First-principles data

Formula & Symmetry & Case & Method & Remark & Result \\
\hline
reaction MoO$_{2}$S(g) + e⁻ → MoO$_{2}$⁺(g) + S⁻(g) + e⁻ & - & - & ωB97M-V//ωB97X-D3(BJ) & not checked against measurements & E$_{th}$ (thermochemical, 0 K) 10.51 eV \\
MoOF$_{4}$ + HCl → Mo(OH)ClF$_{4}$ (addition, gas phase) & - & - & ωB97M-V//ωB97X-D3(BJ) & - & Eckart κ(T) for the highest transition state at T = 100 °C 3.4; Eckart κ(T) for the highest transition state at T = 200 °C 2.1; Eckart κ(T) for the highest transition state at T = 300 °C 1.6; Eckart κ(T) for the highest transition state at T = 400 °C 1.4 \\
interstitial oxygen impurity in an asymmetric Σ75 coincidence boundary of fcc iridium, (3 $\bar{4}$ 0)/(2 $\bar{1}$1 10), 52.2° & - & site at rank 1 of 132 in descending stability according to a machine-learned interatomic potential, solute atoms per area 0.9 nm⁻² & RPBE & not checked against measurements & energy of segregation from the most favorable bulk Ir site (negative for exothermic segregation) -1.92 eV \\
Ru & P6$_{3}$/mmc & step along [1-210] (that of faces tilted towards (10-10)) on the (10-11) surface, one-layer step derived from non-reconstructed vicinal (20$\bar{2}$1), 8.5 Å terraces capped by a narrowly spaced plane pair, energetically preferred edge termination at the PBEsol level, its lowest-coordination site being Ru with 8 nearest neighbors, results for the Ru atom having 9 neighbors inside a 3.15 Å radius & PBEsol & - & displacement u$_{⊥}$ from the bulk lattice site (normal to the vicinal plane, positive outwards) -0.04 Å; average bond length change relative to bulk -0.8 %; occupied d-band center relative to the Fermi level -2.76 eV \\
SnCl$_{4}$ on bare alpha-Al$_{2}$O$_{3}$(0001) & - & adsorbed as the whole molecule, 0.73 per square nanometre & rev-vdW-DF2//r2SCAN+rVV10 & not checked against measurements; partly dissociated, with a bond stretched by over 18%; at best metastable, as a reacted form is lower in r2SCAN+rVV10 & adsorption energy (negative if bound) -2.30 eV \\
P_Si defect in the topmost plane of the Si-terminated (111) surface of CoSi$_{2}$ & - & - & BEEF-vdW on rescaled rev-vdW-DF2 geometries & the same calculation in rev-vdW-DF2 missed its lab check on pure metals; the thin clean slab is slightly more stable with its upper planes slid & E$_{form}$(P_Si) with respect to PH$_{3}$(g) − 3/2 H$_{2}$(g) and solid Si -0.85 eV; seg. energy (ref. like site at depth 6.1 Å, negative favors this site) -0.79 eV \\
amorphous-phase Ga$_{2}$O$_{3}$ & - & O atom (of a hydroxyl; neighbours Ga at 1.89 Å (which has 4 O), Ga at 1.94 Å (5 O); H at 0.998 Å; 1.0 Å from the defect) at an O vacancy holding two H (charge +2; as one H on metal and a hydroxyl; the missing O was bonded to 3 Ga; nearest metals Ga at 1.8 Å, Ga at 1.9 Å, Ga at 2.2 Å, Ga at 2.8 Å and Ga at 2.9 Å) & HSE06 on r2SCAN geometries & such values missed their lab check; a learned potential made the glass & ¹⁷O C_Q 4.85 MHz; electric-field-gradient (EFG) asymmetry η 0.65 \\
Si & - & H–Pt defect pair (H$_{\mathrm{i}}$–Pt$_{\mathrm{Si}}$), charge 0, spin 1/2, about Cs symmetry, nucleus: H with 1 Pt at 1.62 Å, part of the defect, 1.62 Å from the atom with the most spin & r2SCAN on HSE06 geometries & - & isotropic ¹H HFCC a$_{iso}$ -10.2 MHz; electron–nuclear dipolar coupling A$_{dip}$ of ¹H (A∥ = A$_{iso}$ + 2A_dip) -1.81 MHz; atomic spin population (Voronoi partitioning) 0.012 electrons \\